[DFT (r2SCAN)] Ir3In (space group Pm-3m) (remark: doubtful): average band velocity magnitude at E_F = 3.354 10⁵ m/s
[DFT (PBEsol)] AgPdSn4 (space group P4/mmm): incompressibility = 78 GPa
[DFT (LDA)] Hg3SSe2 (space group I-4m2): formation enthalpy = -0.2 eV atom⁻¹
[DSH] BiLu2O6Y (space group R3), on the lattice of Lu2BiSbO6: computed direct gap E_g,dir = 5.607 eV